DFT results

Si vacancy near the SiO2/Si(110) interface, in Si, 2.9 Å from interface 1, site coordinated by 4 Si, EF at the Si VBM, chemical potential referenced to Si by HISS (remark: one site in one model; a nearby site is lower; a lower state of another sort isn't counted; not checked against measurements) -> formation energy (charge +1) 4.02 eV, formation energy (charge -2) 6.56 eV
an interstitial N2 molecule in amorphous Ga2O3, at a site beside a void where it rests at charge 0 as an N2 molecule, with N bonded to no metal, and N bonded to no metal, Fermi level at the conduction band minimum, against N2 gas by DD-PBE0 (remark: a learned potential made the glass; not checked against measurements; without dispersion; one site in one model) -> formation energy (charge 0) 1.19 eV
interstitial H near the interface of Hf0.5Zr0.5O2/SiO2 on Si(001), 0.3 Å into the amorphous SiO2 from interface 4, the lower (001) face of Si against SiO2, bonded to 1 O at charge +1, bonded to 1 Si at charge -1, Fermi level at the VBM of Si, against H2 molecules by HSE06 (remark: one site in one model; its depth differs with its charge; not checked against measurements) -> formation energy (charge -1) 1.35 eV
vacant O site near the boundary between non-crystalline Hf0.5Zr0.5O2 and non-crystalline SiO2, at a depth of 2.7 Å in amorphous Hf0.5Zr0.5O2 from interface 1, with 2 Hf and 1 Zr nearest neighbors, EF = E_VBM of a-Hf0.5Zr0.5O2, relative to molecular O2 by r2SCAN (remark: one site in one model; not checked against measurements) -> formation energy (charge 0) 6.61 eV
iPr-amd adsorbed on Co/Si-terminated CoSi2(110), iPr-amd: N,N'-diisopropylacetamidinate by rev-vdW-DF2 (remark: this method missed its lab check) -> formation energy (against CH4(g), NH3(g) and H2(g)) 5.06 eV
self-trapped holes (a peroxide at charge +2) in amorphous In2O3, on atoms within a few Å of an O site at the top of the valence band, originally bonded to In at 2.03 Å, In at 2.07 Å, In at 2.07 Å, Fermi level at the conduction band minimum, against the perfect film by r2SCAN (remark: a learned potential made the glass; not checked against measurements, and a related check on crystals missed; a single hole may be bound too weakly; one site in one model; the holes would rather be in the valence band) -> formation energy (charge +1) 1.10 eV
Ru(10-15) with adsorbed Ru(CH2CHCCH2) by r2SCAN+rVV10//rev-vdW-DF2 (remark: the same calculation in rev-vdW-DF2 missed its lab check) -> formation energy (against Ru(s), CH4(g) and H2(g)) 3.17 eV
N_O defect in a-In-Ga-Zn-O with a cation ratio of In:Ga:Zn = 2:2:1, oxygen position formerly bound to gallium (1.89 Å) and indium (2.08, 2.09 Å), electron chemical potential at the CBM, atomic references ½N2 and ½O2 by r2SCAN (remark: a learned potential made the glass; not checked against measurements, and a related check on crystals missed; a single hole may be bound too weakly; one site in one model) -> formation energy (charge 0) 4.51 eV